PtTe5(100) surface (P2/m), 5.1 Å film by r2SCAN+SOC -> E_vac − EF 4.9 eV
RuZn6 (Fm-3m) by r2SCAN meta-GGA -> mean atomic volume 15 A^3/atom